Calculated properties

compound & system & functional & remark & XPS chemical shift of Zn 2p3/2 from the substrate component [eV] \\
\hline
hydroxylated (0001) slab of wurtzite ZnO (bridging OH: 5.6 nm⁻²) & surface Zn atom (bonded to 3 O; 1.3 Å below the adsorbate-free surface's top heavy atom) beside reacted AlEt3 (split into C4H10Al (on O) and C2H5 (on Zn)), θ = 0.92 nm⁻² & PBEsol ΔSCF on r2SCAN+rVV10 geometries & its lab check passed, but had no case like this; the slab has an unscreened polarization field; the slab's own field lowers the top's lines by roughly 0.2 eV against the substrate's; other products may be lower & 0.40 \\